Computed values

crystal	symmetry	system	method	surface energy [J m⁻²]
RbOCN	Pbcm	(012) surface	r2SCAN+rVV10	0.3
(210)-oriented monoclinic Co2TaZr surface	#11	no spin	PBEsol	2.2